DFT results

Formula  Space group  Case  Functional  Cleavage energy [J m⁻²]
WSSe  R3m  sheet, 2 layers  PBE+D3(BJ)  0.63